Calculated properties

| crystal | space group | system | method | remark | highest stable charge [e] |
|---|---|---|---|---|---|
| indium gallium zinc oxide | R3m | chromium on the zinc site | HSE06 hybrid DFT | a charge may not be stable; a further charge may be stable; this method missed its lab check | 3 |